Simulation summary

[DFT-r2SCAN] triclinic CoNi7Pt4 (No. 2): calculated bandgap energy = 0.0 eV
[r2SCAN+rVV10] tetragonal Y4SnBi2 (No. 122): total magnetic moment per atom = 0.3 μ_B/atom